Computed values

GaPd₂SiSr in P4/nmm by SevenNet-0 (machine-learned potential) → shear modulus (Hill average) 18.85 GPa, Young's modulus (Hill average) 52.65 GPa, elastic constant C11 107.6 GPa, elastic constant C12 62.24 GPa, elastic constant C13 79.30 GPa, elastic constant C33 114.4 GPa
CsKRuI6 in F-43m, 1 + 1 superlattice by SevenNet-l3i5 (machine-learned potential) → shear modulus (Hill average) 3.22 GPa, Young's modulus (Hill average) 8.53 GPa, highest zone-centre vibration of the computed cell 187.9 cm⁻¹, Poisson's ratio (Hill average) 0.326, longitudinal speed of sound in a polycrystal 1.677 km/s, transverse speed of sound in a polycrystal 0.853 km/s
Y2SnGe in Amm2, 1 + 1 superlattice by MACE-MPA-0 (machine-learned potential) → shear modulus (Hill average) 44.19 GPa, Young's modulus (Hill average) 109.4 GPa, highest zone-centre vibration of the computed cell 179.5 cm⁻¹, Poisson's ratio (Hill average) 0.237, longitudinal speed of sound in a polycrystal 4.612 km/s, transverse speed of sound in a polycrystal 2.707 km/s
Mg2Ag2AsP in P4mm, 1 + 1 superlattice by DFT (PBEsol) → shear modulus (Hill average) 31.52 GPa, Young's modulus (Hill average) 83.81 GPa, highest zone-centre vibration of the computed cell 294.9 cm⁻¹, Poisson's ratio (Hill average) 0.329, longitudinal speed of sound in a polycrystal 4.661 km/s, transverse speed of sound in a polycrystal 2.351 km/s
NiAs-type BaO in P6₃/mmc by rigid-ion Morse (force field) → shear modulus (Hill average) 26.77 GPa, Young's modulus (Hill average) 69.27 GPa, elastic constant C11 78.00 GPa, elastic constant C12 43.94 GPa, elastic constant C13 34.30 GPa, elastic constant C33 129.8 GPa [measured: BaO (rock salt, Fm-3m): shear modulus = 36.7 GPa (280 K, adiabatic, Hill average of single-crystal constants, ultrasonic pulse)]
MoNi₄V in Pmmn, SL with (m, n) = (2, 2) by PET-OMat-S (machine-learned potential) → shear modulus (Hill average) 94.21 GPa, Young's modulus (Hill average) 246.2 GPa, Poisson's ratio (Hill average) 0.306, longitudinal speed of sound in a polycrystal 6.150 km/s, transverse speed of sound in a polycrystal 3.249 km/s, elastic Debye temperature 474.5 K
InGaAs2 in P3m1, 3 + 3 superlattice by r2SCAN meta-GGA → shear modulus (Hill average) 34.62 GPa, Young's modulus (Hill average) 87.87 GPa, Poisson's ratio (Hill average) 0.269, Vickers hardness (empirical estimate) 5.228 GPa, longitudinal speed of sound in a polycrystal 4.495 km/s, transverse speed of sound in a polycrystal 2.527 km/s
Fe₂MoTa₄W in P4/mmm, SL with (m, n) = (1, 1) by EAM (force field) → shear modulus (Hill average) 72.79 GPa, Young's modulus (Hill average) 193.0 GPa, elastic constant C11 242.9 GPa, elastic constant C12 156.8 GPa, elastic constant C13 148.8 GPa, elastic constant C33 271.6 GPa
BiSeTe in C2/m by DFT (PBEsol) → shear modulus (Hill average) 13.34 GPa, Young's modulus (Hill average) 34.78 GPa, Poisson's ratio (Hill average) 0.303, longitudinal speed of sound in a polycrystal 2.537 km/s, transverse speed of sound in a polycrystal 1.348 km/s, elastic Debye temperature 142.2 K
MgHgCd2Se4 in I-4, 1 + 1 superlattice by PET-OMat-S+D3(BJ) (machine-learned potential) → shear modulus (Hill average) 14.21 GPa, Young's modulus (Hill average) 38.87 GPa, highest zone-centre vibration of the computed cell 282.1 cm⁻¹, Poisson's ratio (Hill average) 0.368, longitudinal speed of sound in a polycrystal 3.468 km/s, transverse speed of sound in a polycrystal 1.587 km/s
GaInP₂ in P3m1, SL with (m, n) = (3, 3) by DFT (PBEsol) → shear modulus (Hill average) 39.07 GPa, Young's modulus (Hill average) 99.51 GPa, Poisson's ratio (Hill average) 0.274, Vickers hardness (empirical estimate) 5.899 GPa, longitudinal speed of sound in a polycrystal 5.272 km/s, transverse speed of sound in a polycrystal 2.943 km/s
Br₂Cl₂Li₂Mn in Cmmm, SL with (m, n) = (1, 1) by r2SCAN meta-GGA → shear modulus (Hill average) 14.78 GPa, Young's modulus (Hill average) 36.77 GPa, highest zone-centre vibration of the computed cell 321.3 cm⁻¹, largest spin moment on one atom 4.580 μB, orbital moment of the most magnetic element -0.001 μB, Poisson's ratio (Hill average) 0.244
Al₂Ni₂Ti in R3m by EAM (force field) → shear modulus (Hill average) 35.09 GPa, Young's modulus (Hill average) 92.97 GPa, elastic constant C11 151.5 GPa, elastic constant C12 67.31 GPa, elastic constant C13 53.17 GPa, elastic constant C33 146.9 GPa
GeIr in P6₃/mmc by PET-OMat-S (machine-learned potential) → shear modulus (Hill average) 63.33 GPa, Young's modulus (Hill average) 170.4 GPa, elastic constant C11 216.3 GPa, elastic constant C12 160.0 GPa, elastic constant C13 132.5 GPa, elastic constant C33 407.2 GPa
Hf₂InSc₄Tl in P4/mmm, SL with (m, n) = (1, 1) by PET-OMat-S (machine-learned potential) → shear modulus (Hill average) 40.41 GPa, Young's modulus (Hill average) 101.4 GPa, elastic constant C11 123.5 GPa, elastic constant C12 29.43 GPa, elastic constant C13 55.09 GPa, elastic constant C33 93.19 GPa
CoNi₃S₄ in P4̄3m by PET-OMat-S (machine-learned potential) → shear modulus (Hill average) 19.03 GPa, Young's modulus (Hill average) 49.65 GPa, elastic constant C11 79.78 GPa, elastic constant C12 23.58 GPa, elastic constant C44 14.59 GPa, highest zone-centre vibration of the computed cell 344.5 cm⁻¹
C₂CrMoTaV in Pm, SL with (m, n) = (1, 1) by PET-OMat-S (machine-learned potential) → shear modulus (Hill average) 123.8 GPa, Young's modulus (Hill average) 319.9 GPa, highest zone-centre vibration of the computed cell 706.1 cm⁻¹, Poisson's ratio (Hill average) 0.292, longitudinal speed of sound in a polycrystal 6.683 km/s, transverse speed of sound in a polycrystal 3.623 km/s
Au₂Li₂SSe in C2/m, SL with (m, n) = (2, 2) by PET-OMAD-S (machine-learned potential) → shear modulus (Hill average) 8.54 GPa, Young's modulus (Hill average) 23.15 GPa, Poisson's ratio (Hill average) 0.356, longitudinal speed of sound in a polycrystal 2.478 km/s, transverse speed of sound in a polycrystal 1.173 km/s, elastic Debye temperature 137.9 K
CuFePd₂ in P4/mmm by EAM (force field) → shear modulus (Hill average) 47.32 GPa, Young's modulus (Hill average) 129.6 GPa, elastic constant C11 245.5 GPa, elastic constant C12 105.4 GPa, elastic constant C13 150.6 GPa, elastic constant C33 181.6 GPa
AlCuPt₂W₂ in P4mm, SL with (m, n) = (1, 1) by MACE-MPA-0 (machine-learned potential) → shear modulus (Hill average) 59.11 GPa, Young's modulus (Hill average) 160.8 GPa, highest zone-centre vibration of the computed cell 259.0 cm⁻¹, Poisson's ratio (Hill average) 0.360, longitudinal speed of sound in a polycrystal 4.122 km/s, transverse speed of sound in a polycrystal 1.927 km/s
Pb₃SSeSn₃Te₄ in P1, SL with (m, n) = (2, 2) by PET-OMat-S (machine-learned potential) → shear modulus (Hill average) 14.64 GPa, Young's modulus (Hill average) 38.00 GPa, Poisson's ratio (Hill average) 0.298, longitudinal speed of sound in a polycrystal 2.730 km/s, transverse speed of sound in a polycrystal 1.465 km/s, elastic Debye temperature 152.7 K
AlAs₂GaIn₂Sb₂ in Cm, SL with (m, n) = (2, 2) by PET-OMAD-S (machine-learned potential) → shear modulus (Hill average) 25.03 GPa, Young's modulus (Hill average) 64.49 GPa, highest zone-centre vibration of the computed cell 330.1 cm⁻¹, Poisson's ratio (Hill average) 0.288, Vickers hardness (empirical estimate) 3.780 GPa, longitudinal speed of sound in a polycrystal 3.997 km/s
FePdNi2 in P4/mmm by MACE-MPA-0 (machine-learned potential) → shear modulus (Hill average) 90.37 GPa, Young's modulus (Hill average) 233.3 GPa, elastic constant C11 253.5 GPa, elastic constant C12 140.2 GPa, elastic constant C13 149.8 GPa, elastic constant C33 294.4 GPa
GeIr₂NbSiTi in P3m1, SL with (m, n) = (1, 1) by PET-OMat-S (machine-learned potential) → shear modulus (Hill average) 89.85 GPa, Young's modulus (Hill average) 236.0 GPa, highest zone-centre vibration of the computed cell 335.2 cm⁻¹, Poisson's ratio (Hill average) 0.313, longitudinal speed of sound in a polycrystal 5.373 km/s, transverse speed of sound in a polycrystal 2.802 km/s